r2SCAN+SOC predicts that a neutral Zr-on-Ga antisite in Zr4GaC2 (space group Cmcm) (42-atom cell) has a DOS within ~0.4 eV of EF of 0.464 states/eV per atom.
GGA-PBEsol predicts that Rh3Si (space group I4/mcm) has a DOS within ~0.4 eV of EF of 0.845 states/eV per atom.
r²SCAN gives the (001) BaPd8P2 surface (space group C2/m) (22.5 Å thick) a calculated Eg of 0.00 eV.
SevenNet-0+D3(BJ) (machine-learned potential) predicts that SnGeO4 (space group C2/m) has a cell volume per atom of 13.4 Å^3/atom.
MACE-MPA-0 (machine-learned potential) predicts that Ba2IrBiO6 (space group P-1) has a bulk modulus K of 118 GPa.
SevenNet-l3i5 (machine-learned potential) gives Nb substituting for Hf in Hf2Ge (space group I4/mcm) (1 in 16) an energy of substitution of 0.43 eV.
MVS predicts that the neutral Sr self-interstitial (Sr_i) in Cs2SrMnBr6 (space group P-3m1) (30-atom supercell) has a calculated largest gap near EF of 1.619 eV and a calculated energy gap between occupied and unoccupied states of 0.039 eV.
SOGGA gives the (100) surface of Pd3In2Sb (space group Cmcm) (12.2 Å film) a work function φ of 4.29 eV.
BEEF-vdW predicts that a neutral Ba vacancy (VBa) in BaCuSn (space group P-6m2) (24-atom cell, chemical potentials of the pure elements) (remark: doubtful: it includes the strain energy of another functional's geometry) has an E_f of 3.06 eV.
OFR2 predicts that a (110)-cut slab of La3CuO6 (thickness t ≈ 10 Å (ordered-cell indices), Se substitution at the outermost O sites) has a calculated lowest direct band-gap energy E_dir of 0.466 eV.
TM gives Au2AgAlTe4 (space group I-42m) a DOS within ~0.4 eV of EF of 0.542 states/eV per atom.
HSE gives a neutral H interstitial in Hf3GaN (space group Cmcm) (30-atom cell) a DOS within ~0.4 eV of EF of 0.375 states/eV per atom.